formula; symmetry; case; functional; remark; result
reaction C2H2* → 2 CH* on N-terminated ε-TaN(10-11); -; -; rev-vdW-DF2; not checked against measurements; reaction energy (each species adsorbed separately) -0.39 eV
the gas-phase dissociation RuCpMe⁺ → RuMe⁺ + Cp; -; -; ωB97M-V//ωB97X-D3(BJ); "not checked against measurements; a ground state's spin is unsure"; dissociation energy at 0 K 4.46 eV
substitutional Ag on the Ta site in amorphous Ta75Si25; -; site-averaged; RPBE on r2SCAN geometries; "not checked against measurements; a learned potential made the glass"; substitution energy (against bulk Ag and bulk Ta) 1.25 eV
HfCp(NMe2)3 adsorbed on bare Cu2O(111); -; coverage 0.81 per nm², intact; rev-vdW-DF2//r2SCAN+rVV10; "not checked against measurements; partly dissociated, with a bond stretched by over 18%; distant slab atoms move, so it may depend on the cell's size; the surface is metastable, as it has a lower form"; adsorption energy (negative if bound) -2.77 eV
sinoite (Si2ON2); -; Ag at an interstitial site; G0W0 from r2SCAN + r2SCAN relaxation energies; "a lower state may be missing; less sure for a partly filled d or f shell; the carriers may be the host's own; the host's gap may be too narrow; not converged with the cell's size; not checked against measurements"; transition level above valence band (+1/-1) 5.50 eV
aqueous one-electron redox couple [Ru(OH)2(H2O)4]⁺, H⁺/[Ru(OH)(H2O)5]⁺; -; -; LC-ωPBE-D3(BJ)/SMD//B3LYP-D4 with no outer waters; "the same calculation in ωB97M-V/SMD missed its lab check; the method's mean absolute error on like measurements is 0.44 V"; standard reduction potential vs SHE -0.03 V
β-Si3N4(0001) slab capped with 6.0 OH/nm² and 6.0 NH/nm²; -; etch step (*N)2(*NH)SiF + HF(g) + H2O(g) → (*N)2SiF2···*NH2 + H2O(g) (HF adding across the Si-N back bond (to *NH), with H2O as the proton's relay), 1.50 nm² slab model; transition-state theory on HSE06-D3(BJ)//r2SCAN+rVV10 with a CCSD(T) cluster correction; "r2SCAN+rVV10 missed its lab check on barriers; a higher saddle may lie on the way; a lower path may exist; the surface is metastable, as it has a lower form"; "log10 of the rate constant of crossing the barrier in s⁻¹ (from the adsorbed state, 25 °C) -19.9; log10 of the rate constant of crossing the barrier in s⁻¹ (from the adsorbed state, 250 °C) -6.8; log10 of the rate constant of crossing the barrier in s⁻¹ (from the adsorbed state, 600 °C) 0.1"
Al3Ni; Pnma; 0.2 at.% excess Ni; PBEsol + dilute-defect thermodynamics; "the same calculation in r2SCAN missed its lab check on diffusion in compounds; a lower path may exist"; "effective activation energy at 300 °C of diffusion by the Ni vacancy, formation plus migration (along a) 4.47 eV; effective activation energy at 300 °C of diffusion by the Al antisite-vacancy pair, formation plus migration (along a) 7.25 eV; effective activation energy at 300 °C of diffusion by the Ni antisite-vacancy pair, formation plus migration (along a) 2.14 eV"
AlSb; F-43m; Te on Sb's site, charge +1, no free-carrier scattering; PBEsol (partly with r2SCAN force constants) + T-matrix and Boltzmann transport; "the same calculation in r2SCAN missed its lab check on dopants that give free carriers; the defect's scattering is probably a little low"; "lattice thermal conductivity at 300 K (1e17 defects/cm³) 40.8 W/(m K); lattice thermal conductivity at 300 K (1e18 defects/cm³) 40.7 W/(m K); lattice thermal conductivity at 300 K (1e19 defects/cm³) 40.4 W/(m K); lattice thermal conductivity at 300 K (1e20 defects/cm³) 37.6 W/(m K); lattice thermal conductivity at 300 K (1e21 defects/cm³) 26.1 W/(m K)"
bare Ge(100), with buckled dimers (p(2×2)); -; "surface Ge atom (bonded to 3 Ge, and to Mo of the adsorbate; 0.5 Å below the adsorbate-free surface's top heavy atom; one of 2 alike) beside reacted Mo(CO)6 (split into C5MoO5 (on Ge) and CO (on Ge)), coverage 0.78 per nm²"; r2SCAN ΔSCF on r2SCAN+rVV10 geometries; "its lab check passed, but had no case like this; a 3p hole stands in for the 3d one; other products may be lower"; "core-level Ge 3d5/2 binding energy (from the vacuum level of the adsorbate-free surface, calibrated to one measured line) 33.57 eV; core-level Ge 3d5/2 binding-energy shift (relative to the substrate's own line) -0.23 eV; initial-state part of the Ge 3d5/2 shift (relative to the substrate's own line) -0.16 eV; final-state (screening) part of the Ge 3d5/2 shift (relative to the substrate's own line) -0.07 eV"
freestanding (111)-oriented monoclinic ZrO2 (P21/c) thin film with a thickness of 2 cation layers; -; lateral cell dimensions optimized, as-cut areas used, no adsorbates; r2SCAN+rVV10; "not checked against measurements; the film left that phase as it relaxed, and what it became depends on the search"; "mean bond length of O bound to 3 cations (at the surface) 2.16 Å; mean Bader charge of O bound to 3 cations (at the surface) -1.34 e; mean bond length of O bound to 4 cations (at the surface) 2.16 Å; mean Bader charge of O bound to 4 cations (at the surface) -1.34 e"
aqueous-phase hydrolysis of the Ta-O linkage by H3O⁺ in the TaO(OH)2-OTaO(OH)2 cluster representing Ta2O5; -; reactants plus 3 explicit H2O, etchant conc. 1 M, hydrolysis route; ωB97M-V/SMD//B3LYP-D4; "this method missed its lab check; the metal has fewer neighbors than in many solids, so may react far more easily than its film; the metal may hold too few waters; ωB97M-V's barriers on metals are below measured ones; forms with a further bridge, which can be much lower, were left out"; "gas-phase electronic part of the Gibbs energy barrier at 25 °C 120.4 kJ/mol; continuum solvation part of the Gibbs energy barrier at 25 °C -43.1 kJ/mol; zero-point part of the Gibbs energy barrier at 25 °C -1.3 kJ/mol; thermal enthalpy part of the Gibbs energy barrier at 25 °C -2.8 kJ/mol; entropic (-TΔS) part of the Gibbs energy barrier at 25 °C 4.6 kJ/mol"
gas-phase reaction SnCl3(NHiPr) → SnHCl3 + HN=CMe2; -; -; ωB97M(2)//PBE0-D3(BJ); not checked against measurements; activation enthalpy at 298 K (one step) 214.6 kJ/mol
the gas-phase abstraction SiH3CH3 + Br → SiH2CH3 + HBr; -; -; ωB97M-V//ωB97X-D3(BJ); -; "reaction enthalpy at 298 K 33.0 kJ/mol; Gibbs energy of reaction at 100 °C and 1 bar 19.5 kJ/mol; Gibbs energy of reaction at 200 °C and 1 bar 15.8 kJ/mol; Gibbs energy of reaction at 300 °C and 1 bar 12.1 kJ/mol; Gibbs energy of reaction at 400 °C and 1 bar 8.4 kJ/mol"
bare α-Al2O3 (0001) substrate; -; reacted CF3COOH (split into C2F3O2 (on Al) and H (on O)), surface concentration Γ = 0.73 nm⁻²; r2SCAN on r2SCAN+rVV10 geometries; other products may be lower; shift of the vacuum level by the adsorbate (relative to the adsorbate-free surface) 0.36 eV
clean Si(001)-(2×1) with one top-layer Sb neighbour that is not bonded to the reaction site, at the nearest like site; -; reaction PH3(g) → PH2* + H* (dissociative adsorption) at the two atoms of one dimer (bare Si and bare Si), lateral cell area of 2.36 nm²; transition-state theory on rev-vdW-DF2//r2SCAN+rVV10; r2SCAN+rVV10 missed its lab check on barriers; "log10 of the rate of crossing the barrier in s⁻¹ (from the gas at 1 Torr, per free site, 600 °C) 4.5; log10 of the rate of crossing the barrier in s⁻¹ (from the gas at 1 Torr, per free site, 800 °C) 4.1; log10 of the rate of crossing the barrier in s⁻¹ (from the gas at 1 Torr, per free site, 1000 °C) 3.9"